Computed values

The (100) surface of strontium gallium oxide (Sr2Ga2O5) (Pbca, no. 61) (half a layer of Sr2O2 termination above Ga, O, O, O, Ga, SrO, SrO, Ga, O, O, O, Ga, Sr2O2 and Ga, from the bulk band edges) was studied in r²SCAN, where its ionization potential equals 5.21 eV.

Within r²SCAN, a Cs1 F1 O3 S1(100) slab (P21/c, no. 14) (F termination above O, from the bulk band edges) is found to have an ionization potential of 7.25 eV.

Within r²SCAN, a wurtzite-derived Mg2PN3(110) slab (N termination above MgPN, from the bulk band edges) is found to have an ionization potential of 5.49 eV.

a sillenite Bi12TiO20(100) slab (2 O termination above 4 Bi, from the bulk band edges) was studied in r²SCAN, where its ionization potential equals 5.64 eV.

The (01-12) surface of copper cobalt oxide (CuCoO3) (R-3, no. 148) (2 O termination above CuCo, from the bulk band edges) was studied in HSE, where its ionization potential equals 6.89 eV.

an Ag2 B1 In1 S4(101) slab (I-4, no. 82) (Ag termination above S, from the bulk band edges) was studied in HSE, where its ionization potential equals 6.07 eV.

a C1 Ca1 O3(-111) slab (P-1, no. 2) (2 O termination above O, from the bulk band edges) was studied in HSE, where its ionization potential equals 7.10 eV.

The (101) surface of rubidium silver chloride (Rb2AgCl3) (Pnma, no. 62) (Rb termination above Cl, Cl and Cl, from the bulk band edges) was studied in r2SCAN+rVV10, where its ionization potential equals 4.86 eV.